First-principles data

Within r2SCAN ΔSCF, an O atom (neighbours Ga at 1.80 Å (which has 4 O), Zn at 1.96 Å (4 O), Zn at 1.99 Å (5 O); 3.98 Å from the defect) at an O vacancy holding one H (charge -1; as H on metal; the missing O was bonded to 2 In and 2 Zn; nearest metals In at 1.7 Å, Zn at 1.9 Å, In at 2.1 Å, Zn at 2.4 Å and Ga at 3.4 Å) in InGaZnO4 (amorphous, quench rate = 3 K/ps) (remark: not checked against measurements; a learned potential made the glass; it may ionize in a larger cell; metals trap two of the electrons, and in HSE06 such forms are almost never as stable as charge +1; without the cell's charged background, about 0.2 eV higher per unit of positive charge) is found to have an O 1s BE shift vs. mean O BE of the defect-free film of -0.77 eV.

Sc on Hf's site next to Ta on Hf's site in monoclinic HfO2 (P21/c) (charge 0, atom: O with 1 Ta at 1.93 Å, 1 Hf at 2.08 Å and 1 Sc at 2.23 Å, 1.9 Å from the defect) was studied in PBEsol ΔSCF on r2SCAN geometries (remark: such values missed their lab check), where its O 1s core-level shift relative to the same site in the perfect crystal equals 0.14 eV and its O 1s BE shift referenced to the mean over O sites in the pristine host equals -0.09 eV.

Within r2SCAN ΔSCF, an O atom (neighbours Ga at 1.82 Å (which has 4 O), Ga at 1.89 Å (5 O), Ga at 1.94 Å (5 O); 3.33 Å from the defect) at interstitial H (charge -1; as H on metal; nearest metals Zn at 1.7 Å, Ga at 1.7 Å, Ga at 2.6 Å, Ga at 2.6 Å and Ga at 3.3 Å) in Ga-Zn-O in the amorphous phase (Ga:Zn at. ratio 5:1) (remark: not checked against measurements; a learned potential made the glass; usually not the lowest form at this charge; without the cell's charged background, about 0.2 eV higher per unit of positive charge) is found to have an O 1s BE shift vs. mean O BE of the defect-free film of -0.46 eV.

Within HSE06 ΔSCF on r2SCAN geometries, an O atom (neighbours Zn at 2.02 Å (which has 5 O), In at 2.18 Å (6 O), In at 2.25 Å (6 O), In at 2.25 Å (6 O)) in a-In–Ga–Zn–O with cation ratio In:Ga:Zn = 3:1:1 (undefected host, quenched structure no. 7) (remark: not checked against measurements; a learned potential made the glass) is found to have an O 1s BE shift vs. mean O BE of the defect-free film of -0.30 eV.

Within r2SCAN ΔSCF, an O atom (of a hydroxyl; neighbours Ga at 1.88 Å (which has 5 O), Zn at 2.12 Å (4 O); H at 0.970 Å; 0.97 Å from the defect) at interstitial H (charge +1; as a hydroxyl; nearest metals Ga at 2.4 Å, Zn at 2.7 Å, Ga at 2.8 Å, Zn at 2.8 Å and Ga at 3.4 Å) in Ga-Zn-O in the amorphous phase (Ga:Zn at. ratio 1:1) (remark: a learned potential made the glass; without the cell's charged background, about 0.2 eV higher per unit of positive charge) is found to have an O 1s BE shift vs. mean O BE of the defect-free film of 1.69 eV.

An O atom (in a molecule with no bond to the surface; bonded to C; accepting an H bond from O) of intact adsorbed CF3COOH on TMS-functionalized α-cristobalite SiO2(101) with 2.4 O-TMS and 2.4 OH per nm² (surface concentration Γ = 0.61 nm⁻²) was studied in r2SCAN ΔSCF on r2SCAN+rVV10 geometries (remark: not checked against measurements; one of several forms of this termination; at best metastable, as a reacted form is lower), where its O 1s XPS chemical shift referenced to the O atom bonded to C in the free CF3COOH molecule equals -1.49 eV, its O 1s binding-energy shift excluding final-state relaxation, relative to O bound to C in gaseous CF3COOH equals -0.33 eV and its final-state term of ΔBE(O 1s) vs. gas-phase CF3COOH (reference O bonded to C) equals -1.16 eV.

An O atom (neighbours Ga at 1.92 Å (which has 5 O), Ga at 2.05 Å (4 O), In at 2.19 Å (6 O), In at 2.21 Å (4 O); 2.43 Å from the defect) at an O vacancy holding one H (charge +1; as H on metal; the missing O was bonded to 1 In and 2 Ga; nearest metals Ga at 1.6 Å, In at 2.1 Å, Ga at 2.1 Å, In at 3.5 Å and Ga at 3.7 Å) in In-Ga-O in the amorphous phase (In:Ga at. ratio 1:1) was studied in HSE06 ΔSCF on r2SCAN geometries (remark: not checked against measurements; a learned potential made the glass; without the cell's charged background, about 0.2 eV higher per unit of positive charge), where its O 1s BE shift vs. mean O BE of the defect-free film equals 0.41 eV.

Within LAK ΔSCF on r2SCAN geometries, an O atom (neighbours Ga at 1.85 Å (which has 4 O), Zn at 1.88 Å (4 O), Ga at 1.92 Å (4 O)) in a-In–Ga–Zn–O with cation ratio In:Ga:Zn = 1:3:2 (undefected host, quenched structure no. 8) (remark: not checked against measurements; a learned potential made the glass) is found to have an O 1s BE shift vs. mean O BE of the defect-free film of 0.36 eV.

Within RPBE ΔSCF on r2SCAN+rVV10 geometries, an O atom (in HO2; bonded to O, and to Ti of the surface) of reacted O3 (split into HO2 (with H from the slab, on Ti) and O (on Ti)) on (111) surface of TiN with a full NH overlayer where the next nitrogen layer would lie (surface concentration Γ = 1.08 nm⁻²) (remark: not checked against measurements; an idealized termination; other products may be lower) is found to have a core-level O 1s binding-energy shift (relative to O bonded to 2 O in gaseous O3, after adding the adsorbate-free surface's work function) of -13.79 eV.

A surface O atom (bonded to 3 La, and to Si of the adsorbate; 0.1 Å below the adsorbate-free surface's top heavy atom) beside reacted SiMe3Cl (split into C3H9Si (on O) and Cl (on La)) on hydroxyl-covered hexagonal La2O3(0001) bearing 10.0 OH groups per square nanometer (surface concentration Γ = 0.83 nm⁻²) was studied in PBEsol ΔSCF on r2SCAN+rVV10 geometries (remark: its lab check passed, but had no case like this; one of several forms of this termination; the surface is metastable, as it has a lower form; the substrate's O line converged slowly; other products may be lower; a little less sure, as it converged slowly), where its O 1s BE shift from the substrate signal equals 1.52 eV.

Within HSE06 ΔSCF on r2SCAN geometries, an O atom (of a hydroxyl; neighbours In at 2.12 Å (which has 6 O), In at 2.26 Å (6 O); H at 0.976 Å; 0.98 Å from the defect) at interstitial H (charge +1; as a hydroxyl; nearest metals Ga at 2.5 Å, In at 2.6 Å, In at 2.7 Å, In at 2.8 Å and In at 2.8 Å) in a-In–Ga–Zn–O with cation ratio In:Ga:Zn = 3:2:1 (remark: a learned potential made the glass; without the cell's charged background, about 0.2 eV higher per unit of positive charge) is found to have an O 1s BE shift vs. mean O BE of the defect-free film of 1.11 eV.

The O atom (of those within 4 Å) whose 1s level changes most at an O vacancy (charge +2) in a-In–Ga–Zn–O with cation ratio In:Ga:Zn = 1:4:1 was studied in HSE06 ΔSCF on r2SCAN geometries (remark: not checked against measurements; a learned potential made the glass; without the cell's charged background, about 0.2 eV higher per unit of positive charge; most sites include a lasting rearrangement of the glass), where its mean shift in O 1s core-electron binding energy (ΔCEBE) across 34 sites, measured from the oxygen average in the defect-free film equals 0.29 eV, its ΔBE(O 1s) relative to the O mean in the defect-free film (min of 34 sites) equals -0.68 eV, its ΔBE(O 1s) relative to the O mean in the defect-free film (max of 34 sites) equals 1.30 eV, its O 1s core-level binding energy shift relative to the O average in the defect-free film, averaged over the 4 sites bonded to 2 Ga and 1 Zn equals 0.55 eV, its mean O 1s binding energy of the 11 sites bound to 3 Ga minus that of all O atoms in the defect-free film equals 0.47 eV and its O 1s core-level binding energy shift relative to the O average in the defect-free film, averaged over the 3 sites bonded to 1 Ga and 2 Zn equals -0.14 eV.

Within HSE06 ΔSCF, an O atom (bonded to 1 H at 0.97 Å, 1 Si at 1.67 Å and 1 Ga at 2.05 Å; bonded to the added H; 1.0 Å into the amorphous SiO2 from the interface) at an N vacancy with added 2 H (charge +3; 0.3 Å into the amorphous SiO2 from the interface) in a stack of SiO2 on GaN(1-100) (remark: atoms' shifts narrowly missed their lab check; one small model of the interface; atoms move off their sites; the passivant doesn't stay bonded at the defect; a lower structure may be missing) is found to have an O 1s CLS vs. mean BE inside defect-free a-SiO2 of 3.34 eV.

Within HSE06 ΔSCF on r2SCAN+rVV10 geometries, an O atom (bonded to C and Ti; accepting 2 H bonds from O; one of 4 alike) of intact adsorbed Ti(OMe)4 on hydroxylated α-Al2O3(0001) surface with 15.3 bridging OH groups per nm² (surface concentration Γ = 0.73 nm⁻²) (remark: not checked against measurements) is found to have a core-level O 1s binding-energy shift (relative to O bonded to C and Ti in gaseous Ti(OMe)4) of -0.86 eV.

An O atom (neighbours Zn at 1.94 Å (which has 4 O), Zn at 1.98 Å (4 O), In at 2.14 Å (5 O), In at 2.49 Å (6 O); 2.4 Å from the defect) at interstitial H (charge -1; as H on metal; nearest metals Zn at 1.7 Å, In at 1.9 Å, Zn at 2.2 Å, In at 2.5 Å and Zn at 2.9 Å) in In-Zn-O in the amorphous phase (In:Zn at. ratio 1:3) was studied in HSE06 ΔSCF on r2SCAN geometries (remark: not checked against measurements; a learned potential made the glass; usually not the lowest form at this charge; without the cell's charged background, about 0.2 eV higher per unit of positive charge), where its O 1s BE shift vs. mean O BE of the defect-free film equals -0.54 eV.

An O atom (neighbours Zn at 1.94 Å (which has 5 O), Zn at 2.01 Å (4 O), In at 2.21 Å (6 O), In at 2.21 Å (5 O); 3.73 Å from the defect) at an O vacancy (charge 0; the missing O was bonded to 1 Ga and 3 Zn; nearest metals Ga at 1.6 Å, Zn at 1.7 Å, Zn at 1.9 Å, Zn at 2.4 Å and Zn at 3.4 Å) in a-In–Ga–Zn–O with cation ratio In:Ga:Zn = 2:1:3 was studied in LAK ΔSCF on r2SCAN geometries (remark: not checked against measurements; a learned potential made the glass), where its O 1s BE shift vs. mean O BE of the defect-free film equals -0.18 eV.

Within HSE06 ΔSCF on r2SCAN+rVV10 geometries, an O atom (in C5H2F6O2; bonded to C, and to Si of the surface; accepting an H bond from O) of reacted hexafluoroacetylacetone (enol) (inserted into a surface Ge-Si bond) on Si0.5Ge0.5(100), with OH on each dimer's Si and H on its Ge, on alternate sides of the row (coverage 0.82 per nm²) (remark: not checked against measurements; one random arrangement of the alloy; other products may be lower) is found to have an O 1s chemical shift relative to O bonded to C in gas-phase Hhfac of -2.27 eV.

Within r2SCAN ΔSCF, an O atom (neighbours Zn at 2.06 Å (which has 4 O), In at 2.12 Å (5 O), In at 2.16 Å (5 O), In at 2.52 Å (6 O); 1.9 Å from the defect) at an O vacancy (charge +2; the missing O was bonded to 3 In; nearest metals In at 1.9 Å, In at 2.2 Å, In at 2.5 Å, In at 3.0 Å and In at 3.2 Å) in amorphous In-Zn oxide (In:Zn = 2:1) (remark: not checked against measurements; a learned potential made the glass; without the cell's charged background, about 0.2 eV higher per unit of positive charge) is found to have an O 1s BE shift vs. mean O BE of the defect-free film of 0.15 eV.

Within HSE06 ΔSCF, an O atom (bonded to 1 H at 0.96 Å, 1 In at 2.14 Å and 1 Zn at 2.26 Å; bonded to the added H; 4.7 Å into the amorphous InGaZnO4 from the interface) at C on O's site with added H (charge +5; 2.7 Å into the amorphous InGaZnO4 from the interface) in a stack of amorphous Al2O3 on amorphous InGaZnO4 (remark: atoms' shifts narrowly missed their lab check; one small model of the interface; includes a wider rearrangement of the stack; atoms move off their sites) is found to have an O 1s CLS vs. mean BE inside defect-free a-InGaZnO4 of 1.87 eV.

Within r2SCAN ΔSCF, substitutional Y on the Ge site adjacent to an O vacancy in hexagonal GeO2 (charge +1, atom: O with 3 Ge at 1.89 to 1.93 Å, 1.9 Å from the defect) (remark: such values missed their lab check) is found to have an O 1s XPS chemical shift relative to the defect-free host of 2.33 eV, an O 1s BE shift due to initial-state effects, relative to the perfect lattice of 2.68 eV and a screening contribution to the O 1s binding-energy shift with respect to the pristine crystal of -0.35 eV.

Within LAK ΔSCF on r2SCAN geometries, an O atom (neighbours Ga at 1.83 Å (which has 4 O), Ga at 1.88 Å (5 O), Ga at 1.91 Å (4 O); 3.2 Å from the defect) at an O vacancy (charge 0; the missing O was bonded to 2 Ga and 1 Zn; nearest metals Ga at 1.5 Å, Ga at 1.6 Å, Zn at 3.3 Å, Ga at 3.3 Å and Ga at 3.5 Å) in Ga-Zn-O in the amorphous phase (Ga:Zn at. ratio 2:1) (remark: not checked against measurements; a learned potential made the glass) is found to have an O 1s BE shift vs. mean O BE of the defect-free film of -0.15 eV.

An O atom (of a hydroxyl; neighbours Zn at 2.02 Å (which has 4 O), Zn at 2.04 Å (5 O), In at 2.42 Å (5 O); H at 0.981 Å; 0.98 Å from the defect) at interstitial H (charge -1; as a hydroxyl; nearest metals Zn at 2.3 Å, Zn at 2.6 Å, In at 2.7 Å, In at 2.9 Å and In at 2.9 Å) in a-In–Ga–Zn–O with cation ratio In:Ga:Zn = 5:1:6 was studied in HSE06 ΔSCF on r2SCAN geometries (remark: a learned potential made the glass; it may ionize in a larger cell; metals trap two of the electrons, and in HSE06 such forms are almost never as stable as charge +1; includes a lasting rearrangement of the glass; without the cell's charged background, about 0.2 eV higher per unit of positive charge), where its O 1s BE shift vs. mean O BE of the defect-free film equals 1.01 eV.

Within HSE06 ΔSCF, an O atom (bonded to 1 H at 0.97 Å and 2 Hf at 2.24 to 2.31 Å; bonded to the added H; 0.3 Å into the amorphous HfO2 from the interface) at an O vacancy with added 2 H (charge +4; 0.5 Å into the amorphous InGaZn4O7 from the interface) in a stack of amorphous HfO2 on amorphous InGaZn4O7 (remark: atoms' shifts narrowly missed their lab check; one small model of the interface; includes a wider rearrangement of the stack; an unsure alignment; atoms move off their sites; the passivant doesn't stay bonded at the defect; the defect has rebonded away from its first site) is found to have an O 1s CLS vs. mean BE inside defect-free a-HfO2 of 2.46 eV.

Within HSE06 ΔSCF, an O atom (bonded to 3 Al at 1.74 to 1.88 Å; 2.5 Å from the defect's centre; 2.0 Å into the amorphous Al2O3 from the interface) at an O vacancy (charge +2; 0.1 Å into the amorphous Al2O3 from the interface) in a stack of non-crystalline HfO2 layer over a non-crystalline Al2O3 underlayer (remark: atoms' shifts narrowly missed their lab check; one small model of the interface; includes a wider rearrangement of the stack; atoms move off their sites; a lower structure may be missing) is found to have an EB(O 1s, with defect) − EB(O 1s, same atom without defect) of 0.46 eV.